According to r2SCAN meta-GGA, hexagonal Hf₆RhTe₂ in P6̄2m, No. 189 has an optical dielectric constant (real part, 633 nm) of -1.3 and an ε2 at 633 nm of 21.

According to r2SCAN meta-GGA, tetragonal Sc₂CoAg in P4/mmm, No. 123 has an optical dielectric constant (real part, 633 nm) of 0.73 and an ε2 at 633 nm of 13.

At the r2SCAN meta-GGA level, rhombohedral Cu₄SbP₁₀ in R3m, No. 160 shows an optical dielectric constant (real part, 633 nm) of 11 and an ε2 at 633 nm of 12.

At the r2SCAN meta-GGA level, cubic ReTcO₆ in Fm3̄m, No. 225 shows an optical dielectric constant (real part, 633 nm) of 0.35 and an ε2 at 633 nm of 0.72.

At the r2SCAN meta-GGA level, Ta2Co3Rh3 in Pmmm shows an optical dielectric constant (real part, 633 nm) of 21 and an ε2 at 633 nm of 40.

According to r2SCAN meta-GGA, monoclinic Ca₃AgZn in P2₁/m, No. 11 has an optical dielectric constant (real part, 633 nm) of -11 and an ε2 at 633 nm of 6.9.

At the r2SCAN meta-GGA level, tetragonal Hf₃TcRu₂ in P4/mmm, No. 123 shows an optical dielectric constant (real part, 633 nm) of 10 and an ε2 at 633 nm of 23.

At the r2SCAN meta-GGA level, CaIn in Cmmm shows an optical dielectric constant (real part, 633 nm) of -7.0 and an ε2 at 633 nm of 14.

According to r2SCAN meta-GGA, hexagonal NdPt₅ in P6/mmm, No. 191 has an optical dielectric constant (real part, 633 nm) of -7.4 and an ε2 at 633 nm of 25.

According to r²SCAN+U, orthorhombic SnTaV₂O₈ in Cmmm, No. 65 has an optical dielectric constant (real part, 633 nm) of 6.3 and an ε2 at 633 nm of 0.55.

According to r2SCAN meta-GGA, PtInTe in Pca21 has an optical dielectric constant (real part, 633 nm) of 10 and an ε2 at 633 nm of 15.

According to r2SCAN meta-GGA, orthorhombic ordered NiSb₀.₅As₀.₅ in Pbcm, No. 57 has an optical dielectric constant (real part, 633 nm) of -10 and an ε2 at 633 nm of 14.

At the r2SCAN meta-GGA level, tetragonal Sc₄Co₃Ni in P4/mmm, No. 123 shows an optical dielectric constant (real part, 633 nm) of 4.6 and an ε2 at 633 nm of 14.

At the r²SCAN+rVV10 level, rhombohedral Ba₄Pt₂Br in R3̄m, No. 166 shows an optical dielectric constant (real part, 633 nm) of -0.80 and an ε2 at 633 nm of 3.5.

At the r2SCAN meta-GGA level, hexagonal Pt₂HfAl in P6₃/mmc, No. 194 shows an optical dielectric constant (real part, 633 nm) of 7.0 and an ε2 at 633 nm of 12.

According to r2SCAN meta-GGA, CaAgZn in Pnma has an optical dielectric constant (real part, 633 nm) of -13 and an ε2 at 633 nm of 16.